First-principles data

r2SCAN gives an In atom (bonded to 6 O; 2.64 Å from the defect) at interstitial H (charge +1; as a hydroxyl; nearest metals Zn at 2.4 Å, Zn at 2.4 Å, In at 2.6 Å, Zn at 2.7 Å and In at 2.9 Å) in amorphous InGaZnO4 generated with a cooling rate of 3 K/ps (remark: such values missed their lab check, which had only other elements; a learned potential made the glass) a ¹¹⁵In quadrupolar coupling constant C_Q of -162 MHz and an electric-field-gradient (EFG) asymmetry η of 0.83.